Calculated properties

crystal  space group  functional  formation energy from the elements [eV atom⁻¹]
In5AlN6  #146  PET-OMAD-S (machine-learned potential)  -0.24